Simulation summary

amorphous ternary oxide containing indium and zinc in a mole ratio of 2 to 1, H atom (neighbours Zn at 1.85 Å (which has 4 O), Zn at 1.89 Å (5 O); nearest O at 2.27 and 2.36 Å) with the most spin in its sphere at interstitial H (charge 0; as H on metal; nearest metals Zn at 1.8 Å, Zn at 1.9 Å, Zn at 2.4 Å, In at 2.6 Å and In at 2.9 Å)
functional: HSE06 on r²SCAN geometries
remark: a learned potential made the glass; the structure isn't a minimum in HSE06; this form is never the stable one in HSE06
¹H Fermi contact hyperfine coupling: 913 MHz
A_min(¹H) (hyperfine principal value of smallest magnitude): 911 MHz
second-strongest principal hyperfine coupling to the hydrogen-1 nucleus: 913 MHz
¹H hyperfine coupling tensor principal component (largest in magnitude): 913 MHz

amorphous oxide with a metal composition of In:Ga:Zn = 5:1:6, H atom (nearest O at 0.972 and 2.65 Å; its O has Zn at 2.05 Å (which has 4 O), In at 2.30 Å (5 O), In at 2.33 Å (5 O)) at an O vacancy holding two H (charge +1; as one H on metal and a hydroxyl; the missing O was bonded to 2 In and 1 Ga; nearest metals Ga at 1.9 Å, In at 2.4 Å, In at 2.5 Å, Zn at 3.2 Å and Zn at 3.7 Å)
functional: LAK on r²SCAN geometries
remark: not checked against measurements; a learned potential made the glass; this form is never the stable one in HSE06
¹H Fermi contact hyperfine coupling: -21.4 MHz
A_min(¹H) (hyperfine principal value of smallest magnitude): 6.6 MHz
second-strongest principal hyperfine coupling to the hydrogen-1 nucleus: -32.1 MHz
¹H hyperfine coupling tensor principal component (largest in magnitude): -38.8 MHz